## orthorhombic bismuth tin sulfide (Bi2Sn2S5) [Pnma], H interstitial
r²SCAN+rVV10, against HSE06's band edges results
donor ionisation energy (E_C − E_D): 0.33 eV
acceptor energy level E_A measured from the top of the valence band: 0.97 eV
ionisation energy of the defect's deepest level with respect to the closer band edge: 0.33 eV
E_f(H_i⁺) at the VBM referenced to H2(g): 0.22 eV

## orthorhombic rhenium gallium silicide (ReGaSi) [Fdd2], H interstitial
a hydrogen-like model (on r²SCAN+rVV10's band mass) results
remark: a hydrogen-like estimate
donor ionisation energy (E_C − E_D): 0.00 eV
ionisation energy of the defect's deepest level with respect to the closer band edge: 0.00 eV

## hexagonal KBa3Sb2BO3 [P-6m2], H interstitial
r²SCAN, against HSE06's band edges results
donor ionisation energy (E_C − E_D): 0.54 eV
ionisation energy of the defect's deepest level with respect to the closer band edge: 0.54 eV
H⁺ interstitial formation energy at the valence band edge: 0.78 eV

## Mg3ZnO4 [Pm-3m], interstitial H
r²SCAN, against HSE06's band edges results
donor ionisation energy (E_C − E_D): 0.57 eV
ionisation energy of the defect's deepest level with respect to the closer band edge: 0.57 eV
H⁺ interstitial formation energy at the valence band edge: 0.06 eV